Computed values

1. FeNiCu2 (P4mm): RPA@PBEsol (remark: doubtful: it includes the strain energy of another functional's geometry) E_form 0.0 eV/atom
2. NiC2N2SeS (No. 8): AM05+U+SOC magnetization M 0.3 μB per atom
3. Hf2VSe4Te2 (No. 156): rVV10 density of electronic states g(E) within roughly 0.2 eV on either side of the Fermi level 0.420 states/eV per atom, spin polarization around the Fermi energy 61.20 %, polycrystalline shear modulus in the Voigt-Reuss-Hill approximation 18.55 GPa, Young's modulus (Voigt–Reuss–Hill average) 46.84 GPa, elastic stiffness c11 82.97 GPa, elastic stiffness c12 27.12 GPa
4. NbCrN (P4/nmm), +2% uniaxial strain along [001]: DFT (PBEsol) lowest q = 0 optical phonon frequency ν_opt (minus sign if imaginary) 136.9 1/cm
5. Pb2SnS3 (No. 71), ε_biax = +1.5% in the (010) plane, all other strains zero: AM05 energy relative to the unstrained structure 5.260 meV/atom, ⟨σ∥⟩ (tension positive) 2.101 GPa
6. Al4NP2As (No. 8): MACE-MPA-0 (machine-learned potential) V/N 18 A^3/atom
7. Zn4In3HgAl4 (I4mm): rev-vdW-DF2 (remark: doubtful) density of electronic states g(E) within roughly 0.4 eV on either side of the Fermi level 0.326 states/eV per atom
8. Ti3Ag2NiGaAl2 (Amm2): r2SCAN meta-GGA V/N 16 A^3/atom